Simulation summary

- gas-phase ion-pair formation e⁻ + Te(OH)(OMe) → Te(OMe)⁺ + OH⁻ + e⁻: ωB97M-V//ωB97X-D3(BJ) (remark: not checked against measurements) thermochemical onset at 0 K 9.47 eV
- electron-induced dipolar dissociation of gaseous ClNO into O⁻ and NCl⁺: PBE0-D3(BJ)//ωB97X-D3(BJ) (remark: not checked against measurements) thermochemical onset at 0 K 14.82 eV
- dissociative electron attachment to gas-phase ZnCl2(py) yielding ZnCl2⁻ and pyridine, py: pyridine: r²SCAN-D4//ωB97X-D3(BJ) (remark: not checked against measurements) thermochemical onset at 0 K -0.07 eV
- reaction ZnHI(g) + e⁻ → ZnH⁻(g) + I(g): r²SCAN-D4//ωB97X-D3(BJ) (remark: not checked against measurements) thermochemical onset at 0 K 2.66 eV